Computed values

CaV3O5 (P2_1/m) was studied in r²SCAN+U, where its elastic constant C44 equals 80.6 GPa, its elastic constant C55 equals 123 GPa, its elastic constant C66 equals 84.3 GPa, its elastic constant C15 equals -6.3 GPa, its elastic constant C25 equals 3.6 GPa and its elastic constant C35 equals -6.9 GPa.
Sr2InTaO6 (C2/m) was studied in r²SCAN, where its elastic constant C46 equals 2.0 GPa.
Mg3Ni7B2 (R-3m) was studied in r²SCAN, where its elastic constant C11 equals 243 GPa, its elastic constant C12 equals 91.7 GPa, its elastic constant C13 equals 89.4 GPa, its elastic constant C33 equals 291 GPa, its elastic constant C44 equals 57.0 GPa and its elastic constant C14 equals 3.6 GPa.
Within r²SCAN, CaCrRuP2 (I-4m2) is found to have an elastic constant C11 of 236 GPa, an elastic constant C12 of 60.1 GPa, an elastic constant C13 of 51.6 GPa, an elastic constant C33 of 121 GPa, an elastic constant C44 of 79.7 GPa and an elastic constant C66 of 96.6 GPa.
Y4Ru3Ag (P4/mmm) was studied in r²SCAN, where its elastic constant C11 equals 187 GPa, its elastic constant C12 equals 50.1 GPa, its elastic constant C13 equals 70.5 GPa, its elastic constant C33 equals 137 GPa, its elastic constant C44 equals 36.4 GPa and its elastic constant C66 equals 35.9 GPa.
Within r²SCAN, Cu10Zn4FeGe5S20 (C2) is found to have an elastic constant C44 of 51.7 GPa, an elastic constant C55 of 32.8 GPa, an elastic constant C66 of 50.8 GPa, an elastic constant C15 of 13.4 GPa, an elastic constant C25 of 1.1 GPa and an elastic constant C35 of -13.2 GPa.
Within r²SCAN, Pd6Pt2Bi (C2/m) is found to have an elastic constant C46 of -1.4 GPa.
AgZnAl14 (Amm2) was studied in r²SCAN, where its elastic constant C44 equals 38.8 GPa, its elastic constant C55 equals 29.7 GPa and its elastic constant C66 equals 29.5 GPa.
Within r²SCAN, SrCa2Ga6 (P6/mmm) is found to have an elastic constant C11 of 130 GPa, an elastic constant C12 of 29.8 GPa, an elastic constant C13 of 21.7 GPa, an elastic constant C33 of 69.0 GPa and an elastic constant C44 of 27.6 GPa.
Sc4SnC2Sb (P-6m2) was studied in r²SCAN, where its elastic constant C11 equals 197 GPa, its elastic constant C12 equals 64.0 GPa, its elastic constant C13 equals 52.7 GPa, its elastic constant C33 equals 197 GPa and its elastic constant C44 equals 60.4 GPa.
Within r²SCAN+U, SrCo(PO4)2 (P-1) is found to have an elastic constant C44 of 29.3 GPa, an elastic constant C55 of 36.1 GPa, an elastic constant C66 of 23.4 GPa, an elastic constant C14 of 4.9 GPa, an elastic constant C15 of 14.9 GPa and an elastic constant C16 of 7.5 GPa.
Pd2ZrSi (Cmcm) was studied in r²SCAN, where its elastic constant C11 equals 244 GPa, its elastic constant C12 equals 139 GPa, its elastic constant C13 equals 155 GPa, its elastic constant C22 equals 291 GPa, its elastic constant C23 equals 96.3 GPa and its elastic constant C33 equals 297 GPa.
Within r²SCAN, CaLaPdGa (Amm2) is found to have an elastic constant C44 of 14.4 GPa, an elastic constant C55 of 22.9 GPa and an elastic constant C66 of 19.1 GPa.
Within r²SCAN, Sc8Cu2Ga (C2/m) is found to have an elastic constant C46 of 1.0 GPa.
Y2NbIr4Si3 (P-4m2) was studied in r²SCAN, where its elastic constant C11 equals 257 GPa, its elastic constant C12 equals 164 GPa, its elastic constant C13 equals 152 GPa, its elastic constant C33 equals 272 GPa, its elastic constant C44 equals 61.3 GPa and its elastic constant C66 equals 104 GPa.
Within r²SCAN, Ir4ZnAl3 (Pmmm) is found to have an elastic constant C11 of 420 GPa, an elastic constant C12 of 164 GPa, an elastic constant C13 of 164 GPa, an elastic constant C22 of 432 GPa, an elastic constant C23 of 144 GPa and an elastic constant C33 of 430 GPa.